Computed values

At the r2SCAN level, triclinic Al17O21N3 (P1) shows an area fraction of the most intense Raman line in per cent of 7.